First-principles data

Task: estimate the DFT (LDA) result for Si2TaV (Pmmm) (at 10 GPa).
Answer: cell volume per atom 13.2 Å3/atom